DFT results

r2SCAN meta-GGA gives SrPbAc2Ni2Ru2O12 (P-1) a formation energy of -2.10 eV per atom.

r²SCAN+rVV10 predicts that Al1 Ga1 S3 (R3m) (no spin) has a formation energy of -0.93 eV per atom.

r²SCAN+U gives Ge1 Mn1 Ni2 O6 (P1̄) a formation energy of -1.66 eV per atom.

r2SCAN meta-GGA predicts that Ca2MnAl3 (R-3m) has a formation energy of -0.32 eV per atom.

r2SCAN meta-GGA gives O8 V2 Zn3 (Cmce) a formation energy of -2.15 eV per atom.

r²SCAN+rVV10 gives Al1 Fe2 Sb1 (P6̄m2) a formation energy of 0.02 eV per atom.

r²SCAN+rVV10 predicts that As1 Sb1 (Pnma) has a formation energy of 0.00 eV per atom.

r²SCAN+rVV10 gives Ir3 P2 Pt2 (P4/nmm) a formation energy of -0.38 eV per atom.

r²SCAN+rVV10 predicts that C1 Y1 (P2₁/c) has a formation energy of -0.45 eV per atom.

r2SCAN meta-GGA predicts that Ir8 Ru8 Sc6 Si7 (Fm3̄m) has a formation energy of -0.75 eV per atom.

r²SCAN+U gives Ag1 Cr1 O4 V1 (P1̄) a formation energy of -1.91 eV per atom.

r²SCAN+rVV10 predicts that F6 In1 Si1 Tl1 (Fm3̄m) has a formation energy of -2.82 eV per atom.